| Compound | System | Theory | Remark | ⁶⁷Zn quadrupole coupling constant (C_Q) [MHz] | Asymmetry parameter η of the electric field gradient tensor |
|---|---|---|---|---|---|
| amorphous In-Zn-O with In:Zn = 1:2 | Zn atom (bonded to 4 O at 1.94 to 2.03 Å) (the higher in coupling of 2 such), quenched structure 2, no defects | r2SCAN | such values missed their lab check; a learned potential made the glass | 11.8 | 0.61 |